With ωB97X-D3(BJ), we obtain for gaseous SbCl2(NEt2)⁻ (doublet, anion of: dichloro(diethylamido)antimony) a highest Hirshfeld-partitioned spin population at a single Cl center of 0.05 and a Hirshfeld spin population of the diethylamido group of 0.13.